DFT results

Within DFT (r2SCAN), an interstitial O2 molecule in amorphous In-Ga-Zn oxide (In:Ga:Zn = 10:1:1) (charge -2, as a peroxide ion, with O bonded to In at 2.22 Å, In at 2.35 Å, and O bonded to Zn at 1.99 Å, In at 2.31 Å) (remark: a learned potential made the glass; in a larger cell the conduction band may take its electrons) is found to have a r(O–O) of 1.481 Å, a harmonic frequency of the defect's highest localized mode with the host clamped of 858 cm⁻¹ and a mean Bader charge on those oxygen atoms of -0.70 e.
Within DFT (PBEsol), non-polar orthorhombic Hf0.5Zr0.5O2 (space group Pbcn) doped with 6.25 cat.% Ce (lattice-matched to the polar phase's (111) plane under +3% biaxial strain, own minimum-energy orientation, cation disorder from a single Hf15Zr15Ce2O64 SQS) (remark: not checked against measurements) is found to have an energy difference from the polar Pca2_1 film, E − E_film(Pca2_1) of 44.5 meV per formula unit.
Within DFT (PBEsol), the band of the bend of NH bonded to two Si (mixed with the antisymmetric Si-N stretch of NH bonded to two Si; 9 modes per cell) on β-Si3N4(0001) with 6.0 F and 6.0 NH per nm² (simulation cell of 1.5 nm²) (remark: not checked against measurements; rough, from few k-points) is found to have an in-plane IR intensity per cell (x + y) of 3100 km/mol.
Within PBEsol + defect scattering theory, a Cl substitutional in W (Im-3m, no. 229) (remark: spin-orbit coupling would change it) is found to have a residual resistivity increase per at.% of defects, dilute limit of 9.82 μΩ cm per at.%.
Within r2SCAN+rVV10, wurtzite Al0.75Sc0.25N co-doped with Mg (8.33% of cation sites) and Ti (8.33% of cation sites) (cell and ions relaxed to zero stress, single Al28Sc12Ti4Mg4N48 SQS cell) (remark: this method missed its lab check) is found to have a kt^2 of 21.3 %.
a slab model of the orthorhombic Pca21 Hf0.5Zr0.5O2 (111) surface (free-standing, 5 cation layers) (polar direction c, Hf/Zr/Hf/Zr plane sequence, per 45 Å² cell the positive face gains 2 F⁻ and the negative face has as many O replaced with F) was studied in PBEsol on r2SCAN+rVV10 geometries (remark: not checked against measurements; includes the effect of the field from its faces' net charge; it may have no barrier to the lower form; only metastable), where its surface excess energy per unit area, averaged over the top and bottom surfaces and referenced to the crystal and free HF and H2O at 0 K equals 0.489 J/m2, its E_rel w.r.t. bulk monoclinic P21/c, HF(g) and H2O(g) at 0 K equals 193.7 meV per cation and its surface charge-pair formation energy E_f with respect to the clean film (per pair, HF in, H2O out, favorable if negative) equals -2.441 eV.
the reactant complex of the gas-phase abstraction Ru(PhEt)(chd) + CH3 → Ru(cyclo[C(CH2CH2)CHCHCHCHCH])(chd) + CH4 (doublet; PhEt: ethylbenzene, chd: 1,3-cyclohexadiene) was studied in r2SCAN-D4//ωB97X-D3(BJ) (remark: not checked against measurements), where its enthalpy change from the free reactants at 298 K equals -2.1 kJ/mol.
[TiF2(OH)3(H2O)]⁻(aq) (singlet state, octahedral geometry) was studied in ωB97M-V/SMD//B3LYP-D4 with 12 explicit outer waters, where its total IAO charge on the outer water molecules equals -0.20 e.
Within r2SCAN+rVV10, Ge-substituted rutile TiO2 (1 Ge_Ti per 8-f.u. cell) ((001)-oriented film under +2% epitaxial strain, P-1 symmetry, axes of the ideal rutile cell, a ≤ b) (remark: this method missed its lab check; functionals disagree on whether it's polar; r2SCAN+rVV10 missed a lab check of how strain shifts anatase's soft mode; undoped rutile TiO2 comes out much too soft) is found to have a wavenumber of the soft transverse optical phonon polarised along a of 29 cm⁻¹, a soft-mode frequency along the b axis of 29 cm⁻¹, an ω_soft (E ∥ c) of 98 cm⁻¹, a soft-mode fraction of the ionic dielectric constant along a of 0.69, a relative contribution of the soft mode to the lattice dielectric constant along b of 0.71 and a soft-mode fraction of the ionic dielectric tensor component ε_ion,cc of 0.58.
An O atom (neighbours In at 2.11 Å (which has 6 O), In at 2.23 Å (5 O), In at 2.26 Å (6 O), In at 2.48 Å (6 O); 2.39 Å from the defect) at interstitial H (charge 0; as H on metal; nearest metals In at 2.2 Å, In at 2.6 Å, Ga at 2.6 Å, In at 2.7 Å and In at 3.0 Å) in In-Ga-Zn oxide (amorphous, 4:1:1 metal atomic ratio) was studied in LAK on r2SCAN geometries (remark: a learned potential made the glass; the structure isn't a minimum in HSE06; this form is never the stable one in HSE06), where its site-projected s spin magnetisation (PAW sphere) equals 0.004 electrons and its spin-up minus spin-down p occupancy of the atom's PAW sphere equals 0.143 electrons.
gaseous ZrHF (name: fluorohydridozirconium) was studied in ωB97X-D3(BJ), where its harmonic wave number ν̃ of vibration 1 of 3 in order of increasing energy equals 383 cm⁻¹, its harmonic wave number ν̃ of vibration 2 of 3 in order of increasing energy equals 650 cm⁻¹ and its harmonic wave number ν̃ of vibration 3 of 3 in order of increasing energy equals 1635 cm⁻¹.
A Zn atom (bonded to 4 O at 1.94 to 2.10 Å) in In-Ga-Zn oxide (amorphous, 3:1:2 metal atomic ratio) (sample 4, generated by quenching, no defect introduced) was studied in LAK on r2SCAN geometries (remark: such values missed their lab check; a learned potential made the glass), where its electric quadrupole interaction constant C_Q(⁶⁷Zn) equals 16.4 MHz.
Within RPBE-D3//r2SCAN+rVV10, dicobalt hexacarbonyl tert-butylacetylene adsorbed on Si(111), with one CH3 on each top Si atom (undissociated, 0.87 molecules/nm²) (remark: not checked against measurements) is found to have an adsorption energy (negative if bound) of -0.64 eV.
Within LAK + Boltzmann transport with a constant relaxation time, PbTaSe2 (P-6m2) (r2SCAN structure) (remark: the same calculation in r2SCAN missed its lab check on Hall coefficients for a constant mean free path; the lattice has imaginary phonons at 295 K in one or more functionals; a component's sign depends on the scattering that is assumed; so anisotropic that a polycrystal's value can lie far from the mean) is found to have an ordinary Hall coefficient for B ∥ a and ωcτ ≪ 1 at 295 K (RH < 0 for electrons) of 1.49 ×10⁻¹⁰ m³/C, an initial slope dρ_H/dB of the ordinary Hall resistivity at 295 K for B ∥ c (negative if electron-like) of -0.653 ×10⁻¹⁰ m³/C and an ordinary ⟨RH⟩ (295 K, B → 0, orientation average) of 0.778 ×10⁻¹⁰ m³/C.
the reaction SiF3CH3* → CH3* + SiF3* on Ru(0001) was studied in r2SCAN+rVV10//rev-vdW-DF2 (remark: not checked against measurements), where its reaction energy with each species adsorbed separately equals -1.03 eV.
The band of the O-H stretch of weakly hydrogen-bonded OH bonded to Si (3 modes per cell) at the reacting site after the step O-H* + SiMe3Cl → O-SiMe2Cl* + CH4 on α-cristobalite SiO2(101) with 4.9 single silanols per nm² (1.6 nm² cell) was studied in DFT (PBEsol) (remark: the product may have lower forms), where its d_avg of the bonds involved in the stretching mode equals 0.980 Å.
Within RPBE on rescaled r2SCAN geometries, a freestanding [100]-oriented nanowire, 1.23 nm in diameter, of Ir (Fm-3m, no. 225) (32 atoms in one repeat length) is found to have an electronic density of states at the Fermi energy, N(EF) of 1.21 states/(eV atom).
Within r2SCAN+rVV10, a short-circuited Ru(0001)/Hf0.5Zr0.5O2(001)/Ru(0001) capacitor with a polar Pca2_1 film (8 cation planes thick, ordered alloy, hcp Ru strained to fit the film, abrupt single-domain model, polarization counted from cubic fluorite, polarized from bottom to top, with one O vacancy in the outermost layer at the bottom interface, one per 79 Å², neutral cell, planes counted from the interface that the polarization points away from) (remark: not checked against measurements; the electrode is strained by up to 5.9%) is found to have a shift of the local bands in cation layer 1 caused by the defect, measured from the Fermi energy of -0.12 eV, a shift of the local bands in cation layer 2 caused by the defect, measured from the Fermi energy of -0.18 eV, a shift of the local bands in cation layer 3 caused by the defect, measured from the Fermi energy of -0.16 eV, a shift of the local bands in cation layer 4 caused by the defect, measured from the Fermi energy of -0.12 eV, a shift of the local bands in cation layer 5 caused by the defect, measured from the Fermi energy of -0.08 eV and a shift of the local bands in cation layer 6 caused by the defect, measured from the Fermi energy of -0.05 eV.
Within DFT (r2SCAN), a freestanding [111]-oriented nanowire, 0.57 nm in diameter, of Nb (Im-3m, no. 229) (4 atoms per unit cell, T = 300 K, transport along the wire axis) (remark: not checked against measurements; magnetic here, unlike the bulk, perhaps spuriously) is found to have a ballistic conductance at -0.2 eV relative to the Fermi level of 3.83 G₀, a ballistic conductance at -0.1 eV relative to the Fermi level of 3.51 G₀, a ballistic conductance at +0.1 eV relative to the Fermi level of 4.27 G₀ and a ballistic conductance at +0.2 eV relative to the Fermi level of 5.13 G₀.
Within PBEsol on HSE06 geometries, N replacing O in zircon (ZrSiO4) (charge 0, spin 1/2, about Cs symmetry, nucleus: Zr with 7 O at 2.13 to 2.33 Å and 1 N at 2.28 Å, 2.28 Å from the atom with the most spin) is found to have a quadrupolar coupling constant of ⁹¹Zr of -22.3 MHz and a Voronoi spin population of the atom of -0.012 electrons.
the gas-phase dissociation i-C3F7CN → (CF3)2CCN + F (parent molecule: heptafluoroisobutyronitrile) was studied in B2GP-PLYP-D3(BJ)//ωB97X-D3(BJ) (remark: not checked against measurements), where its bond dissociation energy at 0 K equals 4.10 eV.
Within hybrid DFT (HSE06), an interstitial F atom in WO3 (P21/c, no. 14) (chemical potentials referenced to the elemental phases) (remark: a lower state may be missing; the guest may have taken a host atom's site; not checked against measurements) is found to have an E_form (EF at midgap) of -0.28 eV, a preferred defect charge q with the electron chemical potential at mid-gap of 3 e and an E_f(q = +3, EF = E_VBM) of -4.94 eV.
An interstitial O atom in Al (Fm-3m, no. 225) was studied in DFT (r2SCAN) (remark: not checked against measurements), where its defect formation energy relative to the lowest-energy O site equals 0.00 eV.
antipolar orthorhombic (Pbca) Hf0.5Zr0.5O2 with Cd on 6.25% of the cation sites and compensating vacancies on 3.12% of the O sites (stress-free, one quasi-random Hf15Zr15Cd2O62 cell) was studied in r2SCAN+rVV10 (remark: not checked against measurements), where its smallest of the three pseudocubic lattice parameters equals 5.006 Å, its intermediate pseudocubic lattice constant equals 5.100 Å and its longest pseudocubic lattice parameter equals 5.251 Å.
An ordered monolayer of the thiol C6H6S (R-SH → RS* + ½ H2, R = phenyl) on clean Cu(111) (molecules packed at 3.64 per nm², 1 to a cell) was studied in rev-vdW-DF2 (remark: not checked against measurements), where its surface work function prior to functionalisation equals 5.07 eV.
Within RPBE//rev-vdW-DF2, CH2CCHCCH_ads on molybdenum (110) (remark: the same calculation in rev-vdW-DF2 missed its lab check) is found to have an adsorption energy E_ads (negative = bound) of -4.46 eV and a formation energy w.r.t. CH4(g) + H2(g) of 5.19 eV.
Within r2SCAN-D4//ωB97X-D3(BJ), the gas-phase ion-pair formation e⁻ + SbMe2(NHMe) → SbMe(NHMe)⁺ + CH3⁻ + e⁻ (remark: not checked against measurements) is found to have a 0 K thermochemical threshold energy of 8.90 eV.
gaseous ZrCpBr2 (name: dibromo(cyclopentadienyl)zirconium) was studied in B2GP-PLYP-D3(BJ)//ωB97X-D3(BJ) (remark: not checked against measurements; a ground state's spin is unsure), where its adiabatic electron affinity equals 1.02 eV and its VDE (anion) equals 1.20 eV.
An N atom (bonded to 2 H and C, and to Al of the surface; donating an H bond to N) of intact adsorbed aniline on bare AlN(10-10) surface (coverage 1.08 × 10¹⁴ cm⁻²) was studied in r2SCAN ΔSCF on r2SCAN+rVV10 geometries (remark: its lab check passed, but had no case like this), where its EB(N 1s) (adsorbate-free surface E_vac = 0, calibrated to one experimental line) equals 405.79 eV, its nitrogen 1s core-electron binding energy shift (ΔCEBE) from the same level in the substrate equals 4.68 eV, its N 1s BE shift from the substrate line (initial-state part only) equals 3.66 eV and its final-state component of the N 1s CLS (referenced to the substrate line) equals 1.02 eV.
Within HSE06+D3(BJ)//r2SCAN+rVV10, a 6-atom W cluster on bare MgO(100) (unreacted with the surface) (remark: the same calculation in r2SCAN+rVV10 missed its lab check; the program warned about an electronic state; the flat form isn't level) is found to have an energy of the heaped or upright form less the flat-lying form of -1.76 eV.
Within optB86b-vdW on r2SCAN geometries, Ru migration by the vacancy mechanism in Ti2AlC (P63/mmc) (on Al's site, paired with a vacancy of Al) (remark: not checked against measurements; a lower path may be missing; activation energies built on it missed their lab check) is found to have a migration energy in the (001) plane of 0.83 eV and an energy of the highest solute–vacancy exchange transition state above the lowest-energy solute–vacancy pair of 0.40 eV.
Within scalar-relativistic CCSD(T), an isolated Nb⁰–Nb⁰ atom pair (lowest-lying state found, measured from the free-atom dissociation limit) (remark: not checked against measurements) is found to have a pair potential V(r) at r = 1.8 Å of -3.454 eV and a pair potential V(r) at r = 2 Å of -4.826 eV.